1. cesium copper sulfide CsCu₄S₃ (P4/mmm), neutral Cu vacancy, 32-atom cell, μi = μi(pure element): SevenNet-l3i5 (machine-learned potential) E_form 0.29 eV